With HSE06+D3, we obtain for HfZr$_2$S$_5$Te [P1] (+1% isotropic strain within the (001) plane) a longest Hf bond length in the first coordination shell of 2.547 Å and a strain perpendicular to the (001) plane of -0.397 %.

With DFT (r2SCAN), we obtain for HfPtGe [Pnma] (+0.5% isotropic strain within the (010) plane) a longest Hf bond length in the first coordination shell of 3.492 Å and a strain perpendicular to the (010) plane of -0.494 %.

With DFT (r2SCAN), we obtain for hafnium sesquioxide [C2/m] (-0.75% [010] uniaxial strain) a longest Hf bond length in the first coordination shell of 2.231 Å and a mean transverse normal strain of 0.260 %.

With hybrid DFT (HSE06), we obtain for ScAgHfS$_4$ [Imma] (-2% [010] uniaxial strain) a longest Hf bond length in the first coordination shell of 2.553 Å and a mean transverse normal strain of 0.654 %.

With DFT-PBEsol, we obtain for HfMnAu6 [C2/m] (+3.6% uniaxial strain along [010]) a longest Hf bond length in the first coordination shell of 2.975 Å and a mean transverse normal strain of -1.425 %.

With DFT (r2SCAN), we obtain for Hf2TiVO8 [Pmm2] (at 4.5 GPa) a longest Hf bond length in the first coordination shell of 2.175 Å and a relative change in volume ΔV/V$_0$ of -2.369 %.

Calculations on HfZr2Ni4Ge4 [Immm] (+1% uniaxial strain along [100]) with DFT (r2SCAN) yield a longest Hf bond length in the first coordination shell of 2.758 Å and a mean transverse normal strain of -0.282 %.

Calculations on HfZr$_2$S$_3$Te$_3$ [Cm] (pressure: 3 GPa) with r²SCAN+D3(BJ) yield a longest Hf bond length in the first coordination shell of 2.496 Å and a relative change in volume ΔV/V$_0$ of -7.895 %.